{"formula": "Cr₃Ca₂O₈", "sg": "P1̄, #2", "case": "calculated at 300 K", "xc": "r2SCAN+U", "cubic forces at classical thermal displacements percent of harmonic": 15, "four phonon percent of heat carrying phonons scattering": 4, "tunnelling percent of conductivity": 4}
{"formula": "MoRh₂O₆", "sg": "P4₂/mnm, #136", "case": "positive charge carriers (holes)", "xc": "r2SCAN + SOC", "remark": "The undoped crystal's own electrons and holes change the coefficient by 10 μV/K or more up to 10²¹ per cm³ at 300 K, up to 10²¹ at 600 K and up to 10²¹ at 900 K, and the second set's often at heavier doping and lower temperature too. Those values, of which some even have their sign reversed, hang on the overlap, and on giving electrons and holes the same relaxation time. r2SCAN can close a real gap. HSE06 gives these bands a gap of 0.63 eV", "Seebeck coefficient at 300 K (doping 1e+18 per cm³) [μV/K]": 29, "Seebeck coefficient at 300 K (doping 1e+19 per cm³) [μV/K]": 29, "Seebeck coefficient at 300 K (doping 1e+20 per cm³) [μV/K]": 31, "Seebeck coefficient at 300 K (doping 1e+21 per cm³) [μV/K]": 41}